DFT results

1. Fr4RbP4 (space group Cm): r2SCAN+rVV10 volume 36.6 A^3/atom
2. AcNaCs$_2$Cl$_6$ (space group No. 14): r2SCAN+rVV10 volume 33.6 A^3/atom